compound & space group & case & functional & remark & result \\
\hline
Y2ZnIn & P4/mmm & +2.4% uniaxial strain along [001] & r2SCAN & - & wavenumber of the lowest-lying optical phonon at the Brillouin zone centre (negative if imaginary) 100.3 1/cm \\
chalcopyrite AgAlTe$_{2}$ & - & -0.8% biaxial strain parallel to (110) & r2SCAN & without LO-TO splitting & maximum zone-center phonon frequency (no LO-TO splitting) 316 1/cm \\
ZrSe$_{2}$ & P2$_{1}$/m & - & PET-OMAD-S (machine-learned potential) & without LO-TO splitting & maximum zone-center phonon frequency (no LO-TO splitting) 238 1/cm \\
MgScRuCu & F-43m & - & r2SCAN & - & heat of formation -0.24 eV/atom \\